First-principles data

According to PET-OMat-S (machine-learned potential), a substitutional boron impurity at the carbon site in C₂PtTi₃ (space group #194) (1 in 16) has a substitution energy E_sub of 1.24 eV.

At the r²SCAN level, a (100) slab of Hf₂IrSi₂ (space group #127) (9.3 Å film) shows an E_surf of 2.16 J/m^2.

According to HSE06, a substitutional selenium impurity at the arsenic site in As₂B₃InP₂ (space group #38) (1 in 18) has an electronic density of states near the Fermi level (within about 0.4 eV) of 0.106 states/eV per atom.

At the HSE12 level, a substitutional phosphorus impurity at the sulfur site (next to 3 Pt) in Pt₃S₂Se₈Sn₂ (space group #156) (1 in 6) shows an electronic density of states near the Fermi level (within about 0.4 eV) of 0.075 states/eV per atom.